- NpNa₂K₃O₆ in C2/m, no. 12: r²SCAN shifted to the HSE06 gap + SOC refractive index at long wavelengths 1.82, electronic permittivity 3.33, refractive index at 589 nm 1.88, birefringence at long wavelengths 0.007, birefringence at 589 nm 0.004, Abbe number 19
- HfIn₃F₇ in Cm, no. 8: r²SCAN shifted to the HSE06 gap refractive index at long wavelengths 1.87, electronic permittivity 3.51, refractive index at 589 nm 1.97, birefringence at long wavelengths 0.130, birefringence at 589 nm 0.183, Abbe number 12
- FeSrNaH₆ in F-43m, no. 216: r²SCAN shifted to the HSE06 gap refractive index at long wavelengths 1.79, electronic permittivity 3.21, refractive index at 589 nm 1.82, Abbe number 34, onset of direct absorption at 1 per μm 4.29 eV, calculated onset above band gap 0.91 eV
- C17H15ClN2O5 in P-1: r²SCAN+rVV10 shifted to the HSE06 gap refractive index at long wavelengths 1.85, electronic permittivity 3.41, refractive index at 589 nm 1.95, birefringence at long wavelengths 0.494, birefringence at 589 nm 0.671, onset of direct absorption at 1 per μm 2.80 eV
- MoNbSnO₆ in P4₂nm, no. 102: r²SCAN+U shifted to the HSE06 gap refractive index at long wavelengths 2.33, electronic permittivity 5.45, refractive index at 589 nm 2.54, birefringence at long wavelengths 0.125, birefringence at 589 nm 0.157, onset of direct absorption at 1 per μm 1.70 eV
- SrBaSiS₄ in P2₁/m, no. 11: r²SCAN+rVV10 shifted to the HSE06 gap refractive index at long wavelengths 2.15, electronic permittivity 4.62, refractive index at 589 nm 2.22, birefringence at long wavelengths 0.045, birefringence at 589 nm 0.049, Abbe number 23
- CuC₂N₃ in Cmcm, no. 63: r²SCAN+rVV10 shifted to the HSE06 gap refractive index at long wavelengths 2.07, electronic permittivity 4.28, refractive index at 589 nm 2.16, birefringence at long wavelengths 0.896, birefringence at 589 nm 0.989, Abbe number 15
- C₁₂H₁₆N₆O₁₀ in P-1, no. 2: r²SCAN+rVV10 shifted to the HSE06 gap refractive index at long wavelengths 1.74, electronic permittivity 3.03, refractive index at 589 nm 1.77, birefringence at long wavelengths 0.371, birefringence at 589 nm 0.403, Abbe number 30
- Ir₂ZnSe₄ in Fd-3m, no. 227: r²SCAN shifted to the HSE06 gap refractive index at long wavelengths 3.30, electronic permittivity 10.9, refractive index at 589 nm 4.19, onset of direct absorption at 1 per μm 1.81 eV, calculated onset above band gap 0.18 eV, onset of direct absorption at 10 per μm 2.15 eV
- TaIn₂Cl₆ in I4/mmm, no. 139: r²SCAN+rVV10 shifted to the HSE06 gap refractive index at long wavelengths 2.11, electronic permittivity 4.45, refractive index at 589 nm 2.20, birefringence at long wavelengths 0.055, birefringence at 589 nm 0.068, onset of direct absorption at 1 per μm 2.54 eV
- PaBa₂RbO₅ in Immm, no. 71: r²SCAN shifted to the HSE06 gap refractive index at long wavelengths 1.86, electronic permittivity 3.46, refractive index at 589 nm 1.89, birefringence at long wavelengths 0.063, birefringence at 589 nm 0.067, Abbe number 37
- minium (Pb₃O₄): r²SCAN shifted to the HSE06 gap refractive index at long wavelengths 2.26, electronic permittivity 5.12, refractive index at 589 nm 2.47, birefringence at long wavelengths 0.008, birefringence at 589 nm 0.103, onset of direct absorption at 1 per μm 2.18 eV [measured: refractive index 2.5, size of the birefringence 0.01 (tetragonal, at 589 nm)]
- MoLiNaF₆ in C2/c, no. 15: r²SCAN+U shifted to the HSE06 gap refractive index at long wavelengths 1.53, electronic permittivity 2.33, refractive index at 589 nm 1.54, birefringence at long wavelengths 0.051, birefringence at 589 nm 0.059, onset of direct absorption at 1 per μm 5.47 eV
- Ti₂NpK₃Te₆ in C2/m, no. 12: r²SCAN+rVV10 shifted to the HSE06 gap refractive index at long wavelengths 2.90, electronic permittivity 8.43, refractive index at 589 nm 2.16, birefringence at long wavelengths 0.902, birefringence at 589 nm 0.763, onset of direct absorption at 1 per μm 1.33 eV
- BiRbSeS in R3m, no. 160: r²SCAN shifted to the HSE06 gap + SOC refractive index at long wavelengths 2.97, electronic permittivity 8.80, refractive index at 589 nm 3.81, birefringence at long wavelengths 0.355, birefringence at 589 nm 0.907, onset of direct absorption at 1 per μm 1.76 eV
- YB3O6 in Ibam: r²SCAN shifted to the HSE06 gap refractive index at long wavelengths 1.70, electronic permittivity 2.91, refractive index at 589 nm 1.72, birefringence at long wavelengths 0.033, birefringence at 589 nm 0.033, Abbe number 75
- Cs2CaH2F2 in I4/mmm: r²SCAN shifted to the HSE06 gap refractive index at long wavelengths 1.62, electronic permittivity 2.63, refractive index at 589 nm 1.65, birefringence at long wavelengths 0.005, birefringence at 589 nm 0.007, Abbe number 29
- C₂₂H₂₂CuN₈O₄ in P-1, no. 2: r²SCAN+rVV10 shifted to the HSE06 gap refractive index at long wavelengths 1.75, electronic permittivity 3.07, refractive index at 589 nm 1.80, birefringence at long wavelengths 0.522, birefringence at 589 nm 0.597, Abbe number 21
- Lu₄Ca₃O₉ in R3, no. 146: r²SCAN shifted to the HSE06 gap refractive index at long wavelengths 1.88, electronic permittivity 3.55, refractive index at 589 nm 1.91, birefringence at long wavelengths 0.004, birefringence at 589 nm 0.005, Abbe number 44
- Na2CuRhF8 in P-1: r²SCAN shifted to the HSE06 gap refractive index at long wavelengths 1.59, electronic permittivity 2.52, refractive index at 589 nm 1.63, birefringence at long wavelengths 0.127, birefringence at 589 nm 0.146, onset of direct absorption at 1 per μm 2.49 eV
- OsPbLi₂Cl₈ in P-1, no. 2: r²SCAN+rVV10 shifted to the HSE06 gap refractive index at long wavelengths 2.08, electronic permittivity 4.34, refractive index at 589 nm 1.98, birefringence at long wavelengths 0.220, birefringence at 589 nm 0.427, onset of direct absorption at 1 per μm 1.47 eV
- SrRuF5 in C2/c: r²SCAN shifted to the HSE06 gap refractive index at long wavelengths 1.55, electronic permittivity 2.40, refractive index at 589 nm 1.58, birefringence at long wavelengths 0.058, birefringence at 589 nm 0.088, onset of direct absorption at 1 per μm 2.71 eV
- Mn₃FeSn₂P₆O₂₄ in P1, no. 1: r²SCAN+U shifted to the HSE06 gap refractive index at long wavelengths 1.94, electronic permittivity 3.75, refractive index at 589 nm 1.34, birefringence at long wavelengths 0.239, birefringence at 589 nm 0.809, onset of direct absorption at 1 per μm 1.53 eV
- Ca2FeAlO5 in Pnma: r²SCAN+U shifted to the HSE06 gap refractive index at long wavelengths 1.89, electronic permittivity 3.59, refractive index at 589 nm 1.94, birefringence at long wavelengths 0.111, birefringence at 589 nm 0.129, Abbe number 27 [measured: Ca2FeAlO5 (brownmillerite, Ima2): refractive index 2.01]
- Na5TlSn3 in P21/c: r²SCAN shifted to the HSE06 gap + SOC refractive index at long wavelengths 4.26, electronic permittivity 18.1, refractive index at 589 nm 3.62, birefringence at long wavelengths 0.354, birefringence at 589 nm 0.616, onset of direct absorption at 1 per μm 0.65 eV
- BaSrMo2O8 in I-4m2: r²SCAN shifted to the HSE06 gap refractive index at long wavelengths 1.85, electronic permittivity 3.44, refractive index at 589 nm 1.89, birefringence at long wavelengths 0.098, birefringence at 589 nm 0.105, Abbe number 33
- CsBa₂N₁₅ in Pnma, no. 62: r²SCAN shifted to the HSE06 gap refractive index at long wavelengths 1.83, electronic permittivity 3.34, refractive index at 589 nm 1.87, birefringence at long wavelengths 0.144, birefringence at 589 nm 0.159, Abbe number 26
- Rb2CdP2S6 in P21/c: r²SCAN+rVV10 shifted to the HSE06 gap refractive index at long wavelengths 2.12, electronic permittivity 4.48, refractive index at 589 nm 2.19, birefringence at long wavelengths 0.162, birefringence at 589 nm 0.177, Abbe number 20
- Tl2Cr2AsS6 in C2/m: r²SCAN shifted to the HSE06 gap refractive index at long wavelengths 3.32, electronic permittivity 11.0, refractive index at 589 nm 4.01, birefringence at long wavelengths 0.201, birefringence at 589 nm 0.286, onset of direct absorption at 1 per μm 1.04 eV
- SnBiF₇ in P2₁/c, no. 14: r²SCAN shifted to the HSE06 gap refractive index at long wavelengths 1.59, electronic permittivity 2.52, refractive index at 589 nm 1.61, birefringence at long wavelengths 0.013, birefringence at 589 nm 0.014, Abbe number 44
- K2Am2Ti3O10 in Fmm2: r²SCAN shifted to the HSE06 gap refractive index at long wavelengths 2.13, electronic permittivity 4.53, refractive index at 589 nm 2.24, birefringence at long wavelengths 0.091, birefringence at 589 nm 0.110, Abbe number 7.8
- MnNa₂H₉ in P-62m, no. 189: r²SCAN shifted to the HSE06 gap refractive index at long wavelengths 1.81, electronic permittivity 3.27, refractive index at 589 nm 1.84, birefringence at long wavelengths 0.001, birefringence at 589 nm 0.000, Abbe number 33